Computed values

We ran HSE06+D3 on face-centered cubic Pt and found that its local spin moment on Pt is 0.56 Bohr magnetons.